beryllium polyphosphate in #20 by r2SCAN shifted to the HSE06 gap => RI at 589 nm (along a) 1.52, real part of the refractive index for E ∥ b at 589 nm 1.53, index of refraction for c-polarized light (589 nm) 1.53
Sc2MgPd4Sn in R-3m by r2SCAN => real permittivity ε′ at 633 nm -3.4, imaginary part of the dielectric constant at a wavelength of 633 nm 6.5